First-principles data

| Formula | Symmetry | System | Theory | Remark | Lowest optical-branch frequency at the BZ center (negative for an imaginary mode) [cm⁻¹] |
|---|---|---|---|---|---|
| MgMnGe2N4 | Cm | - | MACE-MPA-0 (machine-learned potential) | not the ground state | -166.6 |
| Pb$_2$SnSe$_3$ | P-3m1 | - | PW91 | - | 14.43 |
| MgGeO3 | Cm | - | DFT-PBE | - | 99.03 |
| cubic WO$_3$ | - | under uniaxial strain of -1% in the [110] direction | DFT-PBEsol | doubtful | -306.5 |